{"formula": "HgSbAs", "sg": "R3m, rhombohedral", "xc": "r2SCAN+D3(BJ)", "density of states within about 0.2 eV of the Fermi level [states/eV per atom]": 0.167, "mean Fermi velocity [10⁵ m/s]": 5.962}
{"formula": "CaNi3SiGe3O12", "sg": "R-3", "xc": "PBEsol", "remark": "doubtful: the cell isn't fully relaxed", "hole mass (harmonic mean over directions) [m_e]": 5.092, "largest spin moment on one atom [μB]": 0.025}
{"formula": "Mn2CoN", "sg": "P-6m2, hexagonal", "xc": "SevenNet-0 (machine-learned potential)", "elastic constant C44 [GPa]": 31.30, "Poisson's ratio (Hill average)": 0.389, "longitudinal speed of sound in a polycrystal [km/s]": 5.341, "transverse speed of sound in a polycrystal [km/s]": 2.280, "elastic Debye temperature [K]": 353.3}
{"formula": "Sn4ZnSeTe4", "sg": "R3m", "xc": "r²SCAN", "volume [Å³/atom]": 31.3}
{"formula": "carbon dioxide", "sg": "Pnma, orthorhombic", "case": "pressure: 2 GPa", "xc": "LDA", "mean electron effective mass [m_e]": 1.01}
{"formula": "C4H2N2Se4", "sg": "P21/c, monoclinic", "case": "pressure: 4.5 GPa", "xc": "rVV10", "volume [Å³/atom]": 13.8}
{"formula": "LaFe4Al8", "sg": "I4/mmm, tetragonal", "case": "biaxially strained by -1.5% in the (001) plane", "xc": "PBEsol", "strain normal to the (001) plane [%]": 0.604}
{"formula": "LaAsO4", "sg": "I41/amd", "xc": "HSE06", "bulk modulus [GPa]": 114}